DFT results

Compound, Case, Theory, Remark, Result
the gas-phase reaction WF6 + H2O → WF5(OH) + HF, -, PBE0-D3(BJ), -, "magnitude of the imaginary vibrational frequency at the first-order saddle point 374 cm⁻¹; r‡(O···H), breaking 1.309 Å; r‡(W···F), breaking 2.220 Å; dTS(F-H), forming bond 1.056 Å; dTS(W-O), forming bond 2.028 Å"
gas-phase reaction cyclo[C(CH(CH3)2)CH2CH2C(CH3)CHCH] → cyclo[C(C(CH2)(CH3))CH2CH2C(CH3)CHCH] + H2, -, RPBE//PBE0-D3(BJ), not checked against measurements, reaction enthalpy ΔrH at T = 298 K 79.5 kJ mol⁻¹
gaseous WO2(NMe2), name: (dimethylamido)dioxotungsten, ωB97M-V without VV10//ωB97X-D3(BJ), not checked against measurements, "α_iso (static, electronic) 12.0 Å3"
amorphous ternary oxide containing gallium and zinc in a mole ratio of 2 to 1, "Ga atom (bonded to 5 O; 3.70 Å from the defect) at interstitial H (charge -1; as H on metal; nearest metals Zn at 1.6 Å, Zn at 1.7 Å, Zn at 2.4 Å, Zn at 2.8 Å and Ga at 3.5 Å)", LAK on r2SCAN geometries, such values missed their lab check; a learned potential made the glass; usually not the lowest form at this charge; includes a lasting rearrangement of the glass, C_Q (e²qQ/h) of ⁷¹Ga -13.5 MHz